{"compound": "CsRbIrClBr5", "space_group": "Imm2", "method": "PET-OMat-S (machine-learned potential)", "excess enthalpy over a mechanical mixture of I4mm Cs2IrClBr5 and I4mm Rb2IrClBr5 [meV/atom]": 1.940}